Computed values

hydroxylated α-cristobalite SiO2(101) (single silanols, 4.9 OH/nm²), band of the rock of CH3 bonded to C (mixed with the C-C stretch of CH3 bonded to C; 2 modes per cell) at the reacting site after the step O-H* + Ru(EtCp)(dmpd) → O-Ru(EtCp)* + Hdmpd (dmpd = 2,4-dimethylpentadienyl), A_cell = 1.6 nm²
functional: r2SCAN+rVV10
remark: not checked against measurements; the product may have lower forms
IR band intensity per simulation cell (electric field along the surface normal): 0.1 km/mol

monoclinic HfO2 (P21/c), Nb on Hf's site next to Sc on Hf's site, charge -1, spin 1/2, about C1 symmetry, nucleus: Hf with 7 O at 2.02 to 2.26 Å, 3.39 Å from the atom with the most spin
functional: DFT-HSE06
remark: hardly checked against measurements for such a metal; the isotropic part lacks core polarization
¹⁷⁷Hf principal hyperfine coupling constant (smallest in magnitude): 24.0 MHz
¹⁷⁷Hf HFC principal value Aii (second largest in magnitude): 24.9 MHz
principal component of A(¹⁷⁷Hf) with the largest absolute value: 26.1 MHz